HSE06 run on SrMnTeO6 (P312), (11-20) surface plane, slab thickness = 7.6 Å finished: mean distance to the nearest neighbour = 1.897 Å, distance between the film's outermost nuclei = 7.191 Å, shortest distance between two atoms = 1.655 Å
PBEsol run on Au5Ag4In2 (Pbam), (1 0 0) surface plane, slab thickness = 10.5 Å finished: mean distance to the nearest neighbour = 2.793 Å, distance between the film's outermost nuclei = 10.41 Å, shortest distance between two atoms = 2.752 Å
r2SCAN run on Au6Ag5In (Immm), (0 0 1) surface plane, slab thickness = 18.2 Å finished: mean distance to the nearest neighbour = 2.877 Å, distance between the film's outermost nuclei = 16.75 Å, shortest distance between two atoms = 2.822 Å
r2SCAN run on Sr2AuCu (P21/m), (1 0 0) surface plane, slab thickness = 11.5 Å finished: mean distance to the nearest neighbour = 2.872 Å, distance between the film's outermost nuclei = 9.232 Å, shortest distance between two atoms = 2.607 Å